According to PET-OMat-S (machine-learned potential), ordered Zr0.25Ti0.75O2 (space group C222) (-2.4% uniaxial strain along [001], other dimensions held) has an elastic strain energy of 6.317 meV per atom and a σ_uniaxial (tensile > 0) of -6.940 GPa.
According to PET-OMat-S (machine-learned potential), MoN (space group P63/mmc) (-1.5% biaxial strain in the (0001) plane) has an elastic strain energy of 9.847 meV per atom and an average in-plane normal stress (+ tensile, − compressive) of -10.61 GPa.
According to PET-OMat-S (machine-learned potential), the beryllium zinc sulfide BeZn3S4 (space group P3m1) (+2% biaxial strain in the (11-20) plane, other dimensions held) has an elastic strain energy of 8.068 meV per atom and an average in-plane normal stress (+ tensile, − compressive) of 3.274 GPa.
At the PBE level, SnWO5 (space group Pm) (-3.6% uniaxial strain along [001]) shows an elastic strain energy of 5.832 meV per atom and a σ_uniaxial (tensile > 0) of -3.505 GPa.
At the MACE-MPA-0 (machine-learned potential) level, monoclinic zinc tungstate (-1.5% uniaxial strain along [100]) shows an elastic strain energy of 1.149 meV per atom and a σ_uniaxial (tensile > 0) of -2.117 GPa.
According to PET-OMAD-S (machine-learned potential), the cobalt vanadium selenide CoV2Se4 (space group C2/m) (+1% uniaxial strain along [100]) has an elastic strain energy of 0.756 meV per atom and a σ_uniaxial (tensile > 0) of 1.497 GPa.
According to PET-OMat-S (machine-learned potential), the indium gallium aluminum nitride In2GaAl3N6 (space group Cm) (+1.5% biaxial strain in the (001) plane) has an elastic strain energy of 5.084 meV per atom and an average in-plane normal stress (+ tensile, − compressive) of 4.276 GPa.
According to PBEsol, 4H-zinc sulphide (-2.25% biaxial strain in the (0001) plane) has an elastic strain energy of 10.37 meV per atom and an average in-plane normal stress (+ tensile, − compressive) of -3.767 GPa.
According to PET-MAD-S 1.6 (machine-learned potential), the copper selenide Cu3Se2 (space group Cmm2) (-3.6% biaxial strain in the (001) plane) has an elastic strain energy of 11.11 meV per atom and an average in-plane normal stress (+ tensile, − compressive) of -2.810 GPa.
At the PET-OMat-S (machine-learned potential) level, the tungsten molybdenum oxide W2MoO9 (space group Cmmm) (-1% uniaxial strain along [100]) shows an elastic strain energy of 1.649 meV per atom and a σ_uniaxial (tensile > 0) of -3.433 GPa.
According to CHGNet 0.3.0+D3(BJ) (machine-learned potential), GaBNP (space group P-6m2) (-1.2% biaxial strain in the (0001) plane) has an elastic strain energy of 5.644 meV per atom and an average in-plane normal stress (+ tensile, − compressive) of -5.278 GPa.
According to PBEsol, Ga2AlAs2Sb (space group I-4m2) (+0.5% biaxial strain in the (001) plane) has an elastic strain energy of 0.373 meV per atom and an average in-plane normal stress (+ tensile, − compressive) of 0.494 GPa.